monoclinic BaSrTaN₃ in No. 15 / DFT (r2SCAN) / r2SCAN gap without the coupling 1.64 eV
trigonal ScCrPoO₆ in No. 163 / r²SCAN shifted to the HSE06 gap / refractive index at long wavelengths 2.72 / electronic permittivity 7.42 / refractive index at 589 nm 3.88 / birefringence at long wavelengths 0.742 / birefringence at 589 nm 2.463 / onset of direct absorption at 1 per μm 1.70 eV